Compound & Symmetry & Theory & Computed electronic band gap [eV] & expt. \\
\hline
rhombohedral Bi2Se3 & R-3m & PBE0 & 1.07 & band gap = 0.27 eV (tetradymite, 298 K) \\